VZn3 (Fm-3m) was studied in DFT-HSE06, where its lowest ω$_{opt}$(Γ) (< 0 if imaginary) equals 154.5 cm⁻¹.

TiMoNiAl (F-43m) was studied in DFT-r2SCAN, where its lowest ω$_{opt}$(Γ) (< 0 if imaginary) equals 186.8 cm⁻¹.

Within DFT (LDA), SnHg3S4 (P-43m) is found to have a lowest ω$_{opt}$(Γ) (< 0 if imaginary) of 21.80 cm⁻¹.

Within DFT-r2SCAN, ZrPtZn (P$\bar{6}$2m) (on the lattice of ZrPtAl) (remark: doubtful: it relaxed to a cell whose proportions differ from the given one's by over 8%) is found to have a lowest ω$_{opt}$(Γ) (< 0 if imaginary) of 78.07 cm⁻¹.

Within DFT-PBEsol, Mg$_{5}$S$_{4}$Se (C2/m) is found to have a lowest ω$_{opt}$(Γ) (< 0 if imaginary) of 108.4 cm⁻¹, an orientationally averaged electronic relative permittivity ε$_{r}$,∞ of 5.756 and an isotropically averaged refractive index n(λ → ∞) of 2.399.

Within DFT-r2SCAN, Cu$_{2}$ZnSnSeTe$_{3}$ (Cm) (+2% biaxial strain in the (001) plane) is found to have a lowest ω$_{opt}$(Γ) (< 0 if imaginary) of 54.20 cm⁻¹.

Within DFT-PBEsol, Ga$_{2}$BP$_{3}$ (Imm2) is found to have a lowest ω$_{opt}$(Γ) (< 0 if imaginary) of 102.0 cm⁻¹.

GaVO$_{4}$ (I$\bar{4}$) was studied in PET-OMAD-S (machine-learned potential), where its lowest ω$_{opt}$(Γ) (< 0 if imaginary) equals 80.13 cm⁻¹.

Within DFT-PBEsol, CaPdF6 (Fm-3m) (on the lattice of SrPdF6) is found to have a lowest ω$_{opt}$(Γ) (< 0 if imaginary) of 62.32 cm⁻¹, an orientationally averaged electronic relative permittivity ε$_{r}$,∞ of 2.261, an isotropically averaged refractive index n(λ → ∞) of 1.504 and a birefringence (n$_{e}$ − n$_{o}$) of 0.000.

SbI$_{3}$Br$_{2}$Cl$_{6}$ (P$\bar{1}$) (at 6 GPa) was studied in r²SCAN+D3(BJ), where its lowest ω$_{opt}$(Γ) (< 0 if imaginary) equals 64.35 cm⁻¹.

Within AM05, BaSrMg (F$\bar{4}$3m) is found to have a lowest ω$_{opt}$(Γ) (< 0 if imaginary) of 85.01 cm⁻¹.

CuNb3O8 (C2/c) was studied in DFT-r2SCAN, where its lowest ω$_{opt}$(Γ) (< 0 if imaginary) equals 69.37 cm⁻¹.

Within DFT-PBEsol, Ag$_{2}$HgGeSe$_{2}$Te$_{2}$ (Fmm2) (-1.5% uniaxial strain along [100]) is found to have a lowest ω$_{opt}$(Γ) (< 0 if imaginary) of 14.20 cm⁻¹.

In$_{2}$Ga$_{2}$AlSb$_{5}$ (Imm2) was studied in DFT-r2SCAN, where its lowest ω$_{opt}$(Γ) (< 0 if imaginary) equals 41.05 cm⁻¹.

Within DFT-r2SCAN, Mg$_{3}$Cd$_{2}$ZnSe$_{6}$ (P$\bar{4}$m2) is found to have a lowest ω$_{opt}$(Γ) (< 0 if imaginary) of 35.12 cm⁻¹, a directionally averaged lattice thermal conductivity κ$_{L}$ at room temperature of 6.383 W m-1 K-1, a κ$_{ph}$(300 K) perpendicular to the c axis of 7.471 W m-1 K-1, a lattice contribution to the c-axis thermal conductivity at room temperature of 4.205 W m-1 K-1 and a direction-averaged lattice contribution to the thermal conductivity at room temperature with every element isotopically pure of 6.642 W m-1 K-1.

Mn$_{3}$Pb (P6$_{3}$/mmc) was studied in DFT-HSE06, where its lowest ω$_{opt}$(Γ) (< 0 if imaginary) equals 66.22 cm⁻¹.